| Formula | System | Theory | Remark | Minimum Ir–Ir bond length [Å] | max. Ir-Ir bond distance [Å] | Ir–Mo(ads) bond length [Å] |
|---|---|---|---|---|---|---|
| clean Ir(111) | surface Ir atom (bonded to 9 Ir, and to Mo of the adsorbate; 0.2 Å above the adsorbate-free surface's top heavy atom) beside the adsorbed product of the step MoF6 → MoF5* + F*, coverage 0.98 per nm² | r²SCAN+rVV10 | the product may have lower forms | 2.70 | 2.85 | 2.32 |